Calculated properties

We ran LDA on rescaled PBEsol geometries on the step along [1-11] on the (110) surface of RuAl in Pm-3m (unreconstructed, one layer high, from the vicinal (4 3 -1) surface with terraces 8.5 Å wide) (remark: the same calculation in r2SCAN+rVV10 missed its lab check) and found that its ledge formation energy per edge repeat unit is 838 meV and its step formation energy β per unit length is 163.4 meV/Å.
We ran r²SCAN+rVV10 on rescaled PBEsol geometries on the A step (close-packed, with a square microfacet) on the (111) surface of nickel silicide (NiSi2) (CaF2-type, unreconstructed vicinal (335), 12.1 Å wide terraces terminated by a complete Si-Ni-Si trilayer, stoichiometric monolayer-high step, lowest-energy edge (PBEsol, midpoint of the chemical potential range), least coordinated atom Si (CN = 5)) (remark: this method missed its lab check) and found that its ledge formation energy per edge repeat unit is 728 meV and its step formation energy β per unit length is 191.6 meV/Å.